{"formula": "Pt2AuZn6", "sg": "C2/m", "case": "Ga on the Zn site (GaZn) (next to 3 Au, 4 Pt and 5 Zn), 1 in 24", "xc": "PBEsol", "DOS within ~0.4 eV of EF [states/eV per atom]": 0.260}